binary-encounter-Bethe (BEB) theory on G0W0 levels//ωB97X-D3(BJ) run on gaseous BMe2(NHMe), name: dimethyl(methylamino)borane (remark: not checked against measurements) finished: total electron-impact ionization cross section at 10 eV = 0.0166 Å², total electron-impact ionization cross section at 12 eV = 0.370 Å², total electron-impact ionization cross section at 15 eV = 1.63 Å², total electron-impact ionization cross section at 20 eV = 4.90 Å², total electron-impact ionization cross section at 30 eV = 9.60 Å², total electron-impact ionization cross section at 50 eV = 13.4 Å²
HSE06 on r²SCAN geometries run on In-Ga-O in the amorphous phase (In:Ga at. ratio 1:5), Ga atom (bonded to 4 O; 3.66 Å from the defect) at interstitial H (charge +1; as a hydroxyl; nearest metals Ga at 2.3 Å, In at 2.4 Å, Ga at 2.5 Å, In at 2.7 Å and Ga at 2.8 Å) (remark: such values missed their lab check; a learned potential made the glass) finished: quadrupole coupling C_Q of ⁷¹Ga = 27.0 MHz
r²SCAN run on amorphous In-Ga-Zn oxide (In:Ga:Zn = 1:4:1), Ga atom (bonded to 4 O; 2.15 Å from the defect) at an O vacancy (charge +2; the missing O was bonded to 1 Ga and 2 Zn; nearest metals Ga at 2.2 Å, Zn at 2.4 Å, Zn at 2.6 Å, Ga at 3.2 Å and Ga at 3.5 Å) (remark: not checked against measurements; a learned potential made the glass; includes a lasting rearrangement of the glass; without the cell's charged background, about 0.2 eV higher per unit of positive charge; with the core hole its sign may differ) finished: initial-state Ga 1s binding-energy shift (relative to its element's mean in the defect-free film) = 0.45 eV, initial-state Ga 1s binding-energy shift (relative to the same atom without the defect) = 0.90 eV
r²SCAN-D4//ωB97X-D3(BJ) run on reactant-complex minimum on the gas-phase potential energy surface for the protolysis Al(CH3)3 + (CH3)2NNH2 → Al(CH3N(CH3)NH)(CH3)2 + CH4, 2S+1 = 1 (remark: not checked against measurements) finished: enthalpy at 298 K relative to the separated reactants = -113.9 kJ/mol
r²SCAN run on oxygen vacancy with 2 incorporated hydrogen atoms near the interface of amorphous ZrO2 on amorphous SiO2, a-ZrO2 side of interface 1, d = 0.3 Å (remark: one site in one model; the same calculation in HSE06 missed its lab check) finished: transition level above valence band of amorphous ZrO2 (+2/0) = 2.35 eV
r²SCAN run on B diffusion along the Σ5(210)[001] STGB in fcc Rh (remark: this method missed its lab check) finished: energy of the substitutional B above the most stable state of B there = 1.12 eV, energy of the interstitial B above the most stable state of B there = 0.00 eV
r²SCAN on r²SCAN+rVV10 geometries run on non-crystalline As2Se3, one H2O molecule (remark: not checked against measurements; a learned potential made the glass) finished: solution energy at the lowest site (from the free gas, negative if bound, median over 5 cells) = -0.39 eV
LAK on r²SCAN geometries run on amorphous Ga2O3 (a-Ga2O3), O atom (bonded to 3 Ga; 2.65 Å from the defect) at an O vacancy with one H 3.0 Å away (charge -1; as H on metal; the missing O was bonded to 3 Ga; the metals nearest to the vacant site are Ga at 1.0 Å, Ga at 1.8 Å, Ga at 2.5 Å, Ga at 3.0 Å and Ga at 3.2 Å) (remark: such values missed their lab check; a learned potential made the glass; metals trap two of the electrons; includes a lasting rearrangement of the glass) finished: quadrupole coupling C_Q of ¹⁷O = 3.48 MHz
HSE run on anatase titania in I41/amd, no. 141, substitutional Zn impurity at the Ti site (Zn(Ti)), spin-polarized, total moment 2 μB at charge state +2 and 1 μB at charge state +1 (remark: the same atoms are lower as another defect; the host itself traps this carrier about as well) finished: transition level above valence band (+2/+1) = 0.60 eV, transition level below conduction band (+2/+1) = 3.08 eV
r²SCAN ΔSCF on r²SCAN+rVV10 geometries run on pristine (-111) facet of m-HfO2, C atom (in C11H10Co2O5; bonded to 2 C and 2 Co) of the adsorbed product of the step CCTBA → CO* + C11H10Co2O5* (CCTBA dissociates at its Co-C bond), at a coverage of 0.76/nm² (remark: not checked against measurements; the product may have lower forms) finished: core-level C 1s binding-energy shift (relative to C bonded to 2 C and 2 Co in gaseous CCTBA) = -0.66 eV, initial-state part of the C 1s shift (relative to C bonded to 2 C and 2 Co in gaseous CCTBA) = 0.31 eV, final-state (screening) part of the C 1s shift (relative to C bonded to 2 C and 2 Co in gaseous CCTBA) = -0.97 eV
LC-ωPBE-D3(BJ)/SMD//B3LYP-D4 run on the aqueous cleavage of the Sn-O bond of Sn(OH)F2-OSn(OH)3 (a cluster model of SnO2) by OH⁻, 3 further explicit waters, etchant at 1 mol/L, hydrolysis (remark: this method missed its lab check; includes the metal's uptake of water; the metal may hold too few waters; forms with a further bridge, which can be much lower, were left out) finished: Gibbs energy of the reactant complex relative to the separated reactants (25 °C) = -207.9 kJ/mol, Gibbs energy of the transition state relative to the separated reactants (Sn-O breaks, 25 °C) = -151.9 kJ/mol, Gibbs energy of the product complex relative to the separated reactants (25 °C) = -165.7 kJ/mol
r²SCAN run on cubic yttrium(III) oxide, substitutional Sn impurity at the Y site (Sn(Y)), Y site with O coordination number 6 and average bond distance 2.28 Å, supercell moment 0 μB for charge -1, 1 μB for charge -2 (remark: one charge is never the lowest (negative U); such values missed their lab check) finished: relaxation energy (charge -1, from the geometry of charge -2) = 1.37 eV, Huang Rhys factor (charge -1, from the geometry of charge -2) = 50, effective phonon energy (charge -1, along the -1/-2 configuration coordinate) = 23 meV, effective phonon energy (charge -2, along the -1/-2 configuration coordinate) = 18 meV
HISS run on V_O in a-Ga-Zn-O (Ga:Zn = 1:5), over 28 sampled electron-trap-capable sites, EC − EF = 0 eV (remark: a learned potential made the glass; not checked against measurements) finished: share of sites whose stable charge is +2 = 4 %
RPBE//r²SCAN+rVV10 run on GaN (0001) slab carrying 0.75 Cl per top Ga, ligand transfer Cl* + Hhfac → hfac* + HCl, which hands hfac to a top Ga atom (originally bonded to 3 N and 2 Cl), A = 1.05 nm² per surface cell (remark: not checked against measurements; other bonds change too; the polar slab has an unscreened field) finished: reaction energy (from the separated reactants to the separated products) = 2.06 eV, reaction energy (from the separated reactants to the adsorbed products, before desorption) = 3.08 eV
r²SCAN run on amorphous In-Ga-Zn oxide (In:Ga:Zn = 3:2:1), In atom (bonded to 6 O; 3.77 Å from the defect) at an O vacancy (charge +2; the missing O was bonded to 1 In, 1 Ga and 1 Zn; nearest metals Ga at 2.1 Å, Zn at 2.1 Å, In at 2.2 Å, Ga at 3.1 Å and Ga at 3.3 Å) (remark: such values missed their lab check, which had only other elements; a learned potential made the glass; the sign means little, as η is near 1) finished: quadrupole coupling C_Q of ¹¹⁵In = 277 MHz, field-gradient asymmetry η = 0.94
rev-vdW-DF2 run on Ti(N(CH3)2)2Cl2 adsorbed on Al-terminated Al3Ti(110) precovered with 17.9 Ti per nm², lateral cell area: 1.4 nm² (remark: the surface itself rearranges; the program warned about an electronic state; the layer rearranges into a lower form than its reference; it may split as it lands) finished: shortest bond from adsorbate Ti to surface Ti = 2.81 Å, shortest bond from adsorbate C to surface Ti = 2.39 Å, shortest bond from adsorbate H to surface Ti = 2.09 Å, shortest bond from adsorbate N to surface Ti = 2.13 Å, shortest bond from adsorbate Cl to surface Ti = 2.41 Å, longest Ti-N bond length within the adsorbate = 2.35 Å